Within transition-state theory on HSE06-D3(BJ)//r2SCAN+rVV10, tricarbonyl(trimethylenemethane)ruthenium adsorbed on a full inhibitor layer of trichloro(propyl)silane (bound by Si(nPr)Cl3 + H* → SiC3H7Cl2* + HCl; 2.6 per nm²), less one molecule per cell, on a-Si₃N₄ surface bearing 4.3 NH₂ groups and 4.3 NH groups per nm² (simulation cell cross-section 1.16 nm²) (remark: not checked against measurements; one patch of a glass that a learned potential made; the slab has a lower form; with estimated vibrations) is found to have a log10 of the rate coefficient for molecular desorption in s⁻¹ at 150 °C of 12.5.
Within transition-state theory on RPBE//r2SCAN+rVV10, the reaction C (adatom) + Si (top layer) → C (top layer) + Si (adatom) (an adatom's exchange into the top layer) on 2×1-reconstructed clean Si(001) surface at −3.0% biaxial in-plane strain (periodic surface cell, 2.22 nm²) (remark: not checked against measurements) is found to have a log10 of the rate coefficient for crossing the barrier, in s⁻¹, at 400 °C of 5.9, a log10 of the rate coefficient for crossing the barrier, in s⁻¹, at 600 °C of 7.6, a log10 of the rate coefficient for crossing the barrier, in s⁻¹, at 800 °C of 8.6 and a log10 of the rate coefficient for crossing the barrier, in s⁻¹, at 1000 °C of 9.3.